r²SCAN+U run on orthorhombic Cu3PdO4 (Pmmm, orthorhombic) finished: atomic volume = 11.2 Å³ per atom
r²SCAN+rVV10 run on monoclinic Y2ZnNiSe5 (C2/m, monoclinic) finished: maximum local moment m_max = 1.09 μB, magnetic polarization J = 0.00 T, absolute DOS spin polarization at EF = 0.00 %, ferromagnetic stabilization energy relative to the lowest competing magnetic order = -19 meV per magnetic atom